Task: estimate the vdW-DF3-opt1 result for Zr₂I₂BrCl [P1].
Answer: hole eff. mass (directional harmonic avg.) 0.965 m_e

Q: What does TM give for BaPbZr₂O₆ [R3]?
A: The hole eff. mass (directional harmonic avg.) is 1.386 m_e.